Simulation summary

Compound  Symmetry  Theory  Remark  ΔH_mix relative to YSi2TaO8 (I-4m2) and YGe2TaO8 (I-4m2) [meV/atom]
YSiGeTaO8  I-4m2  DFT (LDA)  doubtful: it includes the strain energy of another functional's geometry  11.04